Calculated properties

Crystal	Theory	Remark	Result
gas-phase reaction [In(OiPr)3]2 → 2 In(OiPr)3	ωB97M-V//PBE0-D3(BJ)	not checked against measurements	dissociation enthalpy at 298 K 236.9 kJ/mol; Gibbs energy of reaction at 298 K and 1 bar 179 kJ/mol; Gibbs energy of reaction at 500 K and 1 bar 139 kJ/mol; Gibbs energy of reaction at 700 K and 1 bar 99 kJ/mol
gas-phase reaction Rh2Cl6 → 2 RhCl3	PBE0-D3(BJ)	not checked against measurements; a ground state's spin is unsure	dissociation enthalpy at 298 K 178.8 kJ/mol; reaction entropy at 298 K and 1 bar 195 J/(mol K)
gas-phase reaction [GaHMe2]2 → 2 GaHMe2	PBE0-D3(BJ)	not checked against measurements	dissociation enthalpy at 298 K 104.3 kJ/mol; reaction entropy at 298 K and 1 bar 184 J/(mol K)
the gas-phase reaction [AgCl]2 → 2 AgCl	ωB97M(2)//PBE0-D3(BJ)	not checked against measurements	dissociation enthalpy at 298 K 184.1 kJ/mol
gas-phase reaction [ZnMeI]2 → 2 ZnMeI	ωB97M(2)//PBE0-D3(BJ)	not checked against measurements	dissociation enthalpy at 298 K 50.8 kJ/mol
gas-phase reaction [MnBr2]2 → 2 MnBr2	PBE0-D3(BJ)	not checked against measurements; a ground state's spin is unsure	dissociation enthalpy at 298 K 142.6 kJ/mol; reaction entropy at 298 K and 1 bar 167 J/(mol K)
gas-phase reaction [InH2(OiPr)]2 → 2 InH2(OiPr)	r2SCAN-D4//PBE0-D3(BJ)	not checked against measurements	dissociation enthalpy at 298 K 212.7 kJ/mol
gas-phase reaction [AlF3]2 → 2 AlF3	ωB97M-V//PBE0-D3(BJ)	-	dissociation enthalpy at 298 K 202.2 kJ/mol; Gibbs energy of reaction at 298 K and 1 bar 153 kJ/mol; Gibbs energy of reaction at 500 K and 1 bar 118 kJ/mol; Gibbs energy of reaction at 700 K and 1 bar 84 kJ/mol
gas-phase reaction [InMe2(NEtMe)]2 → 2 InMe2(NEtMe)	ωB97M-V//PBE0-D3(BJ)	not checked against measurements	dissociation enthalpy at 298 K 210.2 kJ/mol; Gibbs energy of reaction at 298 K and 1 bar 140 kJ/mol; Gibbs energy of reaction at 500 K and 1 bar 94 kJ/mol; Gibbs energy of reaction at 700 K and 1 bar 50 kJ/mol
gas-phase reaction [Sc(OtBu)3]2 → 2 Sc(OtBu)3	r2SCAN-D4//PBE0-D3(BJ)	not checked against measurements	dissociation enthalpy at 298 K 287.0 kJ/mol
the gas-phase reaction [Mg(vinyl)2]2 → 2 Mg(vinyl)2	PBE0-D3(BJ)	not checked against measurements	dissociation enthalpy at 298 K 143.4 kJ/mol; reaction entropy at 298 K and 1 bar 197 J/(mol K)
the gas-phase reaction Ti2Cl8 → 2 TiCl4	RPBE//PBE0-D3(BJ)	not checked against measurements	dissociation enthalpy at 298 K -16.8 kJ/mol
the gas-phase reaction [HfEt4]2 → 2 HfEt4	ωB97M(2)//PBE0-D3(BJ)	not checked against measurements	dissociation enthalpy at 298 K 80.6 kJ/mol
gas-phase reaction [VBr4]2 → 2 VBr4	r2SCAN-D4//PBE0-D3(BJ)	not checked against measurements; a ground state's spin is unsure; the dimer is a loose pair	dissociation enthalpy at 298 K 9.6 kJ/mol
gas-phase reaction [Cd(OiPr)2]2 → 2 Cd(OiPr)2	ωB97M-V//PBE0-D3(BJ)	not checked against measurements	dissociation enthalpy at 298 K 165.0 kJ/mol; Gibbs energy of reaction at 298 K and 1 bar 108 kJ/mol; Gibbs energy of reaction at 500 K and 1 bar 66 kJ/mol; Gibbs energy of reaction at 700 K and 1 bar 24 kJ/mol
gas-phase reaction [ZnCl(NEt2)]2 → 2 ZnCl(NEt2)	ωB97M(2)//PBE0-D3(BJ)	not checked against measurements	dissociation enthalpy at 298 K 173.3 kJ/mol
the gas-phase reaction [Y(tBu)3]2 → 2 Y(tBu)3	ωB97M-V//PBE0-D3(BJ)	not checked against measurements	dissociation enthalpy at 298 K 193.8 kJ/mol; Gibbs energy of reaction at 298 K and 1 bar 120 kJ/mol; Gibbs energy of reaction at 500 K and 1 bar 71 kJ/mol; Gibbs energy of reaction at 700 K and 1 bar 24 kJ/mol
gas-phase reaction [SiCl2]2 → 2 SiCl2	PBE0-D3(BJ)	not checked against measurements	dissociation enthalpy at 298 K 105.0 kJ/mol; reaction entropy at 298 K and 1 bar 154 J/(mol K)
gas-phase reaction [ZnH(OMe)]2 → 2 ZnH(OMe)	ωB97M(2)//PBE0-D3(BJ)	not checked against measurements	dissociation enthalpy at 298 K 170.4 kJ/mol
the gas-phase reaction [ZnMe2]2 → 2 ZnMe2	r2SCAN-D4//PBE0-D3(BJ)	not checked against measurements; the dimer is a loose pair	dissociation enthalpy at 298 K 13.5 kJ/mol
the gas-phase reaction [AlCl2(OAc)]2 → 2 AlCl2(OAc)	PBE0-D3(BJ)	not checked against measurements	dissociation enthalpy at 298 K 149.2 kJ/mol; reaction entropy at 298 K and 1 bar 196 J/(mol K)
gas-phase reaction Rh2Cl2(CO)4 → 2 RhCl(CO)2	RPBE//PBE0-D3(BJ)	not checked against measurements	dissociation enthalpy at 298 K 161.2 kJ/mol
the gas-phase reaction [CaF2]2 → 2 CaF2	CCSD(T)//PBE0-D3(BJ)	not checked against measurements	dissociation enthalpy at 298 K 286.2 kJ/mol
gas-phase reaction [AgMe]2 → 2 AgMe	r2SCAN-D4//PBE0-D3(BJ)	not checked against measurements	dissociation enthalpy at 298 K 85.6 kJ/mol
gas-phase reaction [MoH4]2 → 2 MoH4	r2SCAN-D4//PBE0-D3(BJ)	not checked against measurements	dissociation enthalpy at 298 K 220.8 kJ/mol
gas-phase reaction [Zn(iBu)2]2 → 2 Zn(iBu)2	PBE0-D3(BJ)	not checked against measurements; the dimer is a loose pair	dissociation enthalpy at 298 K 20.4 kJ/mol; reaction entropy at 298 K and 1 bar 174 J/(mol K)
gas-phase reaction [Ba(NMe2)2]2 → 2 Ba(NMe2)2	ωB97M-V//PBE0-D3(BJ)	not checked against measurements	dissociation enthalpy at 298 K 227.3 kJ/mol; Gibbs energy of reaction at 298 K and 1 bar 168 kJ/mol; Gibbs energy of reaction at 500 K and 1 bar 129 kJ/mol; Gibbs energy of reaction at 700 K and 1 bar 91 kJ/mol
gas-phase reaction [AlMe2(SMe)]2 → 2 AlMe2(SMe)	ωB97M(2)//PBE0-D3(BJ)	not checked against measurements	dissociation enthalpy at 298 K 176.9 kJ/mol
gas-phase reaction Nb3F15 → 3 NbF5	rev-vdW-DF2//PBE0-D3(BJ)	not checked against measurements	dissociation enthalpy at 298 K 142.6 kJ/mol
gas-phase reaction [Mg(OiPr)2]2 → 2 Mg(OiPr)2	r2SCAN-D4//PBE0-D3(BJ)	not checked against measurements	dissociation enthalpy at 298 K 296.5 kJ/mol
the gas-phase reaction [AlHCl2]2 → 2 AlHCl2	r2SCAN-D4//PBE0-D3(BJ)	not checked against measurements	dissociation enthalpy at 298 K 126.3 kJ/mol
gas-phase reaction [GaI3]2 → 2 GaI3	ωB97M(2)//PBE0-D3(BJ)	-	dissociation enthalpy at 298 K 74.1 kJ/mol